How well do first-principles methods describe NpAl4 (Imma)?

Density: experiment: 6.037 g/cm³ (X-ray density) | calculated: DFT (r2SCAN) 6.03 g/cm³